the gas-phase ion-pair formation e⁻ + CH3CF3 → CF3CH2⁺ (rearranged) + H⁻ + e⁻ (parent molecule: 1,1,1-trifluoroethane) was studied in r2SCAN-D4//ωB97X-D3(BJ) (remark: not checked against measurements), where its thermochemical threshold energy at 0 K equals 12.63 eV.